a Si vacancy near the interface of Si4O5N2 on Si(001) (8.9 Å into the Si from interface 2, at a site bonded to 4 Si) was studied in HSE06 (remark: one site in one model; the defect moves or rebonds away from this site), where its net magnetic moment (spin only) in charge state -2 equals 0.00 Bohr magnetons and its d_min(Si–Si) across the vacancy, q = -2 equals 2.46 Å.
Within scalar-relativistic r²SCAN, a free pair of neutral zinc and platinum atoms (lowest electronic state obtained, classical binary collision, repulsive part of the potential only, platinum on zinc at rest, incident energy in the lab frame) (remark: not checked against measurements) is found to have a nuclear stopping cross-section Sn(E) at E = 398 eV of 676 eV Å², a nuclear stopping cross-section Sn(E) at E = 1195 eV of 1310 eV Å², a nuclear stopping cross-section Sn(E) at E = 3984 eV of 2490 eV Å² and a nuclear stopping cross-section Sn(E) at E = 11952 eV of 4210 eV Å².
one Re atom on free-standing monolayer 1T-SnS2 with two S vacancies, one in each face and as close as they can be (at the transition state for passing through) was studied in r²SCAN+rVV10 (remark: the top is a crossing of two electronic states), where its energy cost of deforming the sheet equals 3.05 eV.
Within PBE0-D3(BJ)//ωB97X-D3(BJ), the gas-phase dissociative ionization e⁻ + BCpCl2 → BCpCl⁺ + Cl + 2 e⁻ (remark: not checked against measurements) is found to have a thermochemical threshold at 0 K of 9.83 eV.